Calculated properties

We ran r²SCAN on a neutral C interstitial in AgCu9 (Cmmm) (50-atom cell, Cu-rich) and found that its formation energy is 2.22 eV.

When a neutral Sb vacancy in HfNi6Sb (P4/mmm) (32-atom cell, from the pure elements) is calculated with r²SCAN+rVV10, the formation energy is 2.58 eV.

When the neutral Zn vacancy (V_Zn) in tetragonal AuRuZn2 (No. 123) (vs. pure elements, 32 atoms/cell) is calculated with HSE06 (remark: doubtful: it includes the strain energy of another functional's geometry), the formation energy is 2.63 eV.

We ran HSE06 on neutral antisite Ge on the Si sublattice (Ge_Si) in tetragonal GeLa2Ni2Si (No. 99) (vs. pure elements, 24 atoms/cell) (remark: doubtful: it includes the strain energy of another functional's geometry) and found that its formation energy is -0.03 eV.

We ran SCAN+rVV10 on neutral antisite Co on the P sublattice (Co_P) in tetragonal CoPTa4 (No. 97) (vs. pure elements, 24 atoms/cell) (remark: doubtful: it includes the strain energy of another functional's geometry) and found that its formation energy is 2.20 eV.

When the neutral Ni vacancy (V_Ni) (site 2 of 2) in trigonal Ag3In3Ni4 (No. 164) (vs. pure elements, 30 atoms/cell) is calculated with HSE06 (remark: doubtful: it includes the strain energy of another functional's geometry), the formation energy is -0.15 eV.

When neutral antisite S on the Se sublattice (S_Se) (site 5 of 5) in trigonal AlGa7S3Se5 (No. 156) (vs. pure elements, 48 atoms/cell) is calculated with PBEsol+D3(BJ) (remark: doubtful: it includes the strain energy of another functional's geometry), the formation energy is -0.43 eV.

When a neutral F interstitial in CsSc2F7 (Cmmm) (30-atom cell, from the pure elements) is calculated with MS-PBEl (remark: doubtful: it includes the strain energy of another functional's geometry), the formation energy is 0.54 eV.

We ran LDA on neutral antisite Se on the Sb sublattice (Se_Sb) (site 1 of 4) in monoclinic Ge2Sb4SeTe7 (No. 6) (vs. pure elements, 28 atoms/cell) (remark: doubtful: it includes the strain energy of another functional's geometry) and found that its formation energy is 1.10 eV.

We ran r²SCAN on neutral antisite Sn on the Mg sublattice (Sn_Mg) in hexagonal MgSn5 (No. 189) (in the magnesium-rich limit, using a cell of 36 atoms) and found that its formation energy is 0.33 eV.

We ran PET-OMAD-S (machine-learned potential) on a neutral Ag-on-Cu antisite (12-fold site) in AgCu5P (P4/mmm) (28-atom cell, from the pure elements) and found that its formation energy is 0.15 eV.

When a neutral Ga-on-Rh antisite (14-fold site) in Sc2Rh5GaB2 (P4/mbm) (40-atom cell, from the pure elements) is calculated with HSE06 (remark: doubtful: it includes the strain energy of another functional's geometry), the formation energy is 2.67 eV.

When the neutral O interstitial (O_i) in monoclinic CdS3SeZn3 (No. 8) (vs. pure elements, 32 atoms/cell) is calculated with r²SCAN+D3(BJ)-ATM, the formation energy is 0.15 eV.

When the neutral Mg vacancy (V_Mg) in rhombohedral AgAuBaMg (No. 160) (vs. pure elements, 32 atoms/cell) is calculated with r²SCAN+SOC (remark: doubtful: it includes the strain energy of another functional's geometry), the formation energy is 1.21 eV.

When a neutral O vacancy (site 4 of 4) in YLuNb2O8 (P2) (24-atom cell, from the pure elements) is calculated with PBEsol, the formation energy is 6.35 eV.

When the neutral Sr vacancy (V_Sr) (site 1 of 2) in tetragonal Cu2O8Sr5 (No. 139) (vs. pure elements, 45 atoms/cell) is calculated with r²SCAN+D4, the formation energy is 7.03 eV.

We ran MACE-MPA-0 (machine-learned potential) on a neutral S vacancy (next to 2 Cu) in Ba2Cu2HfS5 (C2/m) (30-atom cell, from the pure elements) and found that its formation energy is 2.63 eV.

We ran r²SCAN on a neutral N vacancy (next to 3 Hf and 3 Nb) in HfNbN2 (P-6m2) (48-atom cell, from the pure elements) and found that its formation energy is 3.24 eV.

When a neutral In vacancy (site 2 of 7) in In7GaSe7S (Pm) (32-atom cell, from the pure elements) is calculated with r²SCAN+D3(BJ), the formation energy is 2.90 eV.

We ran r²SCAN on the neutral Ar interstitial (Ar_i) in trigonal O6PoPtSr (No. 149) (vs. pure elements, 27 atoms/cell) and found that its formation energy is 2.54 eV.

When the neutral Mo vacancy (V_Mo) (site 1 of 2) in hexagonal Mo3N5Nb2 (No. 187) (vs. pure elements, 40 atoms/cell) is calculated with PET-OMAD-S (machine-learned potential), the formation energy is -0.13 eV.

When a neutral Mg-on-Rh antisite in Mg3RhAg2 (P-3m1) (48-atom cell, from the pure elements) is calculated with r²SCAN, the formation energy is 1.25 eV.

When a neutral Au vacancy in Pd5AuIn3 (P63/mcm) (36-atom cell, from the pure elements) is calculated with vdW-DF-C09 (remark: doubtful: it includes the strain energy of another functional's geometry), the formation energy is 1.18 eV.

We ran PET-OMat-S (machine-learned potential) on neutral antisite Zn on the Mg sublattice (Zn_Mg) (next to 1 Ir, 3 Mg and 12 Zn) in trigonal IrMg3Zn8 (No. 156) (vs. pure elements, 36 atoms/cell) and found that its formation energy is 0.76 eV.

We ran r²SCAN+SOC on the neutral Zr vacancy (V_Zr) in cubic CuGaZr (No. 216) (vs. pure elements, 48 atoms/cell) and found that its formation energy is 4.31 eV.

We ran r²SCAN+rVV10 on the neutral Te vacancy (V_Te) (site 2 of 8) in triclinic Mo2Te8TiW (No. 1) (vs. pure elements, 24 atoms/cell) and found that its formation energy is 1.65 eV.

We ran PBEsol on neutral antisite vanadium on the Nb sublattice in cubic InNbV4 (No. 216) (vs. pure elements, 24 atoms/cell) and found that its formation energy is 0.65 eV.

We ran r²SCAN+rVV10 on the neutral S vacancy (V_S) (site 4 of 7) in monoclinic Mg2S7SeZn6 (No. 8) (vs. pure elements, 32 atoms/cell) (remark: doubtful: it includes the strain energy of another functional's geometry) and found that its formation energy is 4.42 eV.

When a neutral Se vacancy (site 4 of 4) in In5Ga3Se4S4 (P1) (32-atom cell, from the pure elements) is calculated with PET-MAD-S 1.6+D3(BJ) (machine-learned potential), the formation energy is 2.45 eV.

We ran HSE06 on the neutral As vacancy (V_As) (site 3 of 3) in monoclinic As3Ga2In5P4 (No. 8) (vs. pure elements, 42 atoms/cell) (remark: doubtful: it includes the strain energy of another functional's geometry) and found that its formation energy is 2.70 eV.

When a neutral Ir vacancy in Sr2Ir3Rh (R-3m) (24-atom cell, from the pure elements) is calculated with PET-OMat-S (machine-learned potential), the formation energy is 0.99 eV.

When a neutral Te-on-Se antisite (site 1 of 3) in Hf3S2Se3Te (Cm) (27-atom cell, from the pure elements) is calculated with r²SCAN+D3(BJ), the formation energy is 0.91 eV.